At the DFT-r2SCAN level, a random mixed crystal of V1.25Fe3.75SiB2 (No. 140) shows a mixing energy of 37.0 meV/atom, an interaction parameter of 0.316 eV per shared site, a net spin moment of 1.07 μB/atom, a density of 6.57 g/cm³ and a volume above Vegard's law of 0.3 %.

According to DD-RSH-CAM, Li_Zn in orthorhombic Sr2ZnO3 (strontium zinc oxide) (No. 62) has a transition level above valence band (+1/0) of 1.63 eV, a transition level below conduction band (+1/0) of 4.15 eV, a transition level above valence band (0/-1) of 1.74 eV and a transition level below conduction band (0/-1) of 4.04 eV.

At the r2SCAN with HSE06 band edges level, Ga_S in monoclinic AuGaS2 (gold gallium sulfide) (No. 9) (4a site, fractional coordinates 0.17, 0.38, 0.18, growth limit where the defect forms most readily) (remark: further charges may be stable) shows a formation energy with Fermi level in mid gap of 3.74 eV.

According to DFT-r2SCAN, the (10-11) surface of SnP3 (R-3m) (ending in SnP over 2 P) has a work function of 4.67 eV.

At the DFT-HSE06 level, a random mixed crystal of Nb0.75Ta0.25ON (No. 14) shows a calculated band gap of 2.80 eV.

At the r2SCAN with HSE06 band edges level, Mg_In in tetragonal indium sulfide (In2S3) (No. 141) (at (0, 0.25, 0.2) on a 8e lattice site) shows a zero phonon line (electron capture at charge 0) of 1.33 eV, a relaxation energy (electron capture at charge 0) of 0.79 eV, a mean phonon energy (electron capture at charge 0) of 25 meV, a lower bound on the Huang Rhys factor (electron capture at charge 0) of 31.0, a classical barrier to nonradiative capture (electron capture at charge 0) of 0.10 eV and an emission peak if radiative (electron capture at charge 0) of 0.55 eV.

According to DFT-HSE06, Zn_Sn in inverse spinel zinc orthostannate (No. 91) has an emission width at 300 K (electron capture at charge -1) of 0.53 eV.

At the DFT-r2SCAN level, the (120) surface of CuSeO4 (P21/m) (ending in O over O, from the bulk band edges) shows an ionization potential of 7.71 eV.